hexagonal GaN (P63mc) with Te substituting for 2.78% of the N atoms (1.2×10²¹ cm⁻³), periodic dopants in charge state q = 0, undoped lattice parameters from r2SCAN, w/o SOC by TASK on r²SCAN geometries (remark: not checked against measurements) → M_rms·V_cell for dopant scattering of electrons (q = 0.61 Å⁻¹, states 1.21 eV from E_c) 120 eV Å³
ZnO:F (P6_3mc, N_F = 8.8×10²⁰ cm⁻³, substitutional on 2.08% of the O sublattice), periodic dopants in charge state q = 0, undoped lattice parameters from r2SCAN, w/o SOC by HSE06 on r²SCAN geometries (remark: not checked against measurements) → M_rms·V_cell for dopant scattering of electrons (q = 0.60 Å⁻¹, states 1.05 eV from E_c) 40 eV Å³
hexagonal ZnO (P63mc) with Se substituting for 6.25% of the O atoms (2.6×10²¹ cm⁻³), periodic dopants in charge state q = 0, undoped lattice parameters from r2SCAN, w/o SOC by DFT (r2SCAN) (remark: not checked against measurements) → M_rms·V_cell for dopant scattering of electrons (q = 0.60 Å⁻¹, states 1.05 eV from E_c) 46 eV Å³
InP (space group F-43m) doped with Sn to 1.2×10²¹ cm⁻³ (6.25% substitution of In), non-SOC calculation, ordered array of charge-neutral dopants, undoped r2SCAN+rVV10 cell parameters by DFT (r2SCAN) (remark: not checked against measurements) → M_rms·V_cell for dopant scattering of electrons (q = 1.07 Å⁻¹, states 0.81 eV from E_c) 86 eV Å³